Calculated properties

We ran DFT (PBEsol) on ordered Cd$_{0.5}$Zn$_{0.5}$Se (#156) (remark: doubtful) and found that its static dielectric constant is 10.8.

We ran DFT (PBEsol) on Ba2 Hf1 O6 Zr1 (#123) (under 3 GPa) and found that its static dielectric constant is 48.9.

When C5 Hf1 Si4 (#82) is calculated with DFT (PBEsol), the static dielectric constant is 13.8.

We ran DFT (PBEsol) on MgGa2GeN4 (I-4) (-1.5% biaxial strain in the (110) plane) and found that its static dielectric constant is 9.7.

When Ca2 I1 P1 (#166) (uniaxial strain ε = +2.4% along [11$\bar{2}$0]) is calculated with DFT (PBE), the static dielectric constant is 13.5.

We ran DFT (PBE) on Cs2BrI (P4/mmm) (-1% biaxial strain in the (001) plane) and found that its static dielectric constant is 9.2.

When ordered Mg$_{0.5}$Zn$_{0.5}$O (#156) is calculated with DFT-LDA, the static dielectric constant is 7.2.

We ran DFT (PBEsol) on InGa3P4 (R3m) (+1.5% biaxial strain in the (0001) plane) (remark: doubtful) and found that its static dielectric constant is 13.8.

When zinc-blende germanium carbide (#216) (uniaxial strain ε = +1.2% along [111]) is calculated with r2SCAN meta-GGA, the static dielectric constant is 10.6.

We ran DFT (PBEsol) on Hg1 Mg3 S2 Se2 (#156) (remark: doubtful) and found that its static dielectric constant is 9.5.

When 4H-SiC (P63mc) (+2.4% uniaxial strain along [1-100], other dimensions held) is calculated with DFT (PBEsol), the static dielectric constant is 10.8. In the lab, unstrained SiC (4H, P63mc) shows a static permittivity of 10.

We ran DFT (PBE) on stishovite (silicon dioxide) and found that its static dielectric constant is 11.5. Measurements on SiO2 (phase not stated) find a static permittivity of 3.9.

When ordered AlP$_{0.25}$As$_{0.75}$ (#160) (-1.5% isotropic strain within the (0001) plane) is calculated with DFT (PBEsol), the static dielectric constant is 11.1.

When orthorhombic silicon disulfide (#72) (under 8 GPa) is calculated with PBE+D3(BJ), the static dielectric constant is 7.8.

When rock-salt lithium iodide is calculated with DFT (PBE), the static dielectric constant is 20.4. As measured, it has a static permittivity of 16.85.

When ordered In$_{0.25}$Al$_{0.75}$N (#156) is calculated with DFT (PBEsol), the static dielectric constant is 9.8.

When α-boron (-2.4% isotropic strain within the (10$\bar{1}$0) plane) is calculated with DFT (PBEsol), the static dielectric constant is 9.7. In experiments on unstrained B (β-rhombohedral, R-3m), the static permittivity is 11.55 (DC).

When ZrSiC2 (R3m) is calculated with r2SCAN meta-GGA, the static dielectric constant is 18.3.

We ran r2SCAN meta-GGA on Cs1 F4 Ga1 (#119) and found that its static dielectric constant is 5.5.

We ran DFT (PBEsol) on anti-K2NiF4-type Ca$_{4}$Bi$_{2}$O (remark: doubtful) and found that its static dielectric constant is 35.6.

When α-beryllium sulphate (under 4 GPa) is calculated with DFT (PBE), the static dielectric constant is 4.5.

When CSi9 (I-4) is calculated with DFT (PBE) (remark: doubtful), the static dielectric constant is 14.3.

We ran DFT (PBEsol) on ordered In$_{0.5}$Al$_{0.5}$N (#156) (uniaxial strain ε = -0.5% along [0001]) (remark: doubtful) and found that its static dielectric constant is 10.9.

When YPaO4 (I41/amd) (+1.5% biaxial strain in the (001) plane) is calculated with r2SCAN meta-GGA, the static dielectric constant is 24.2.